Calculated properties

crystal  symmetry  method  result
Mg2Au6Ga  P42/mnm  r²SCAN  ⟨q_Bader⟩(Mg) 1.65 e; ⟨q_Bader⟩(Au) -0.66 e; ⟨q_Bader⟩(Ga) 0.67 e
Ra2LuBiO6  Fm-3m  r²SCAN  ⟨q_Bader⟩(Ra) 1.62 e; ⟨q_Bader⟩(Lu) 2.19 e; ⟨q_Bader⟩(Bi) 2.58 e; ⟨q_Bader⟩(O) -1.33 e
Sr2Cr2OSe2F2  I4/mmm  r²SCAN  ⟨q_Bader⟩(Sr) 1.63 e; ⟨q_Bader⟩(Cr) 1.25 e; ⟨q_Bader⟩(O) -1.39 e; ⟨q_Bader⟩(Se) -1.32 e; ⟨q_Bader⟩(F) -0.87 e
ZrSnO4  Cmmm  r²SCAN  ⟨q_Bader⟩(Zr) 2.72 e; ⟨q_Bader⟩(Sn) 2.61 e; ⟨q_Bader⟩(O) -1.33 e
AgHg2InTe4  I-42m  r2SCAN+rVV10  ⟨q_Bader⟩(Ag) 0.14 e; ⟨q_Bader⟩(Hg) 0.17 e; ⟨q_Bader⟩(In) 0.83 e; ⟨q_Bader⟩(Te) -0.33 e
double perovskite Sr2YRuO6  -  r²SCAN  ⟨q_Bader⟩(Sr) 1.62 e; ⟨q_Bader⟩(Y) 2.19 e; ⟨q_Bader⟩(Ru) 2.15 e; ⟨q_Bader⟩(O) -1.26 e
Hf2NiRh  P21/m  r²SCAN  ⟨q_Bader⟩(Hf) 1.56 e; ⟨q_Bader⟩(Ni) -1.28 e; ⟨q_Bader⟩(Rh) -1.83 e
CaAgSi2  Pnma  r²SCAN  ⟨q_Bader⟩(Ca) 1.41 e; ⟨q_Bader⟩(Ag) -0.37 e; ⟨q_Bader⟩(Si) -0.52 e
RbAc2CuS4  Cmcm  r2SCAN+rVV10  ⟨q_Bader⟩(Rb) 0.83 e; ⟨q_Bader⟩(Cu) 0.43 e; ⟨q_Bader⟩(Ac) 2.03 e; ⟨q_Bader⟩(S) -1.33 e
La2PtCuSi4  Amm2  r²SCAN  ⟨q_Bader⟩(La) 1.52 e; ⟨q_Bader⟩(Pt) -1.93 e; ⟨q_Bader⟩(Cu) -0.49 e; ⟨q_Bader⟩(Si) -0.16 e
YPtAl3  Pnma  r²SCAN  ⟨q_Bader⟩(Y) 1.54 e; ⟨q_Bader⟩(Pt) -4.48 e; ⟨q_Bader⟩(Al) 0.98 e
EuPS3  P21/c  r²SCAN  ⟨q_Bader⟩(Eu) 1.55 e; ⟨q_Bader⟩(P) 1.31 e; ⟨q_Bader⟩(S) -0.95 e
Sc2ZrZnN  P4/mmm  r²SCAN  ⟨q_Bader⟩(Sc) 1.46 e; ⟨q_Bader⟩(Zr) 1.25 e; ⟨q_Bader⟩(Zn) -2.08 e; ⟨q_Bader⟩(N) -2.09 e
Mg10AuBi4  I4/m  r2SCAN+rVV10  ⟨q_Bader⟩(Mg) 1.47 e; ⟨q_Bader⟩(Au) -4.55 e; ⟨q_Bader⟩(Bi) -2.54 e
AuSe4S2Cl2  P-1  r2SCAN+rVV10  ⟨q_Bader⟩(Au) 0.45 e; ⟨q_Bader⟩(Se) 0.24 e; ⟨q_Bader⟩(S) -0.20 e; ⟨q_Bader⟩(Cl) -0.50 e
C16H18BrNO2  P21  r2SCAN+rVV10  ⟨q_Bader⟩(C) 0.10 e; ⟨q_Bader⟩(H) 0.13 e; ⟨q_Bader⟩(O) -1.29 e; ⟨q_Bader⟩(N) -1.19 e; ⟨q_Bader⟩(Br) -0.10 e
K5V3Cl12  P-62m  r2SCAN+U+rVV10  ⟨q_Bader⟩(K) 0.85 e; ⟨q_Bader⟩(V) 1.59 e; ⟨q_Bader⟩(Cl) -0.75 e
Ca6Mg2In  P-3m1  r²SCAN  ⟨q_Bader⟩(Ca) 1.03 e; ⟨q_Bader⟩(Mg) -2.02 e; ⟨q_Bader⟩(In) -2.15 e
Li4GdOsO6  C2  r²SCAN  ⟨q_Bader⟩(Li) 0.90 e; ⟨q_Bader⟩(Gd) 2.09 e; ⟨q_Bader⟩(Os) 2.20 e; ⟨q_Bader⟩(O) -1.32 e
Cu4Au4Zn3  Immm  r²SCAN  ⟨q_Bader⟩(Cu) 0.17 e; ⟨q_Bader⟩(Au) -0.56 e; ⟨q_Bader⟩(Zn) 0.52 e
HfRhSn  F-43m  r²SCAN  ⟨q_Bader⟩(Hf) 1.72 e; ⟨q_Bader⟩(Rh) -1.63 e; ⟨q_Bader⟩(Sn) -0.09 e
Ga2ZrBr4Cl2  C2/m  r2SCAN+rVV10  ⟨q_Bader⟩(Ga) 0.73 e; ⟨q_Bader⟩(Zr) 2.32 e; ⟨q_Bader⟩(Br) -0.60 e; ⟨q_Bader⟩(Cl) -0.68 e
ScAg3Zn8  P3m1  r²SCAN  ⟨q_Bader⟩(Sc) 1.54 e; ⟨q_Bader⟩(Ag) -0.21 e; ⟨q_Bader⟩(Zn) -0.11 e
KCaTmBr6  P-31c  r2SCAN+rVV10  ⟨q_Bader⟩(K) 0.86 e; ⟨q_Bader⟩(Ca) 1.56 e; ⟨q_Bader⟩(Tm) 2.05 e; ⟨q_Bader⟩(Br) -0.75 e